Computed values

HSE06 predicts that the (10-11) surface of BaZn2Bi2 [P-3m1] (10.8 Å film) has a conduction band minimum below the vacuum level of 3.35 eV.